PBEsol run on willemite-II Si3N4 [I-43d] finished: a-axis length = 6.455 Å, mass density = 3.465 g/cm^3, average nearest-neighbor distance = 1.747 Å; vs experiment: Si3N4 (hexagonal): density 3.2 g/cm³ (293 K)